Ti2Ga on β-Ga2O3(-201) / DFT (r2SCAN) / interfacial energy: -1.33 J/m2